First-principles data

## [Bi(C<sub>5</sub>H<sub>7</sub>O<sub>2</sub>)(H<sub>2</sub>O)<sub>6</sub>]²⁺(aq), square antiprismatic, singlet, ligand bound by 2 carbonyl O; ligand, in any protonation state: acetylacetonate
ωB97M-V/SMD//B3LYP-D4 with no outer waters results
IAO charge on Bi: 1.80 e
intrinsic atomic orbital charge on the acetylacetonate ligand: -0.49 e
average IAO charge per water ligand: 0.11 e
q<sub>IAO</sub>(most positive H): 0.433 e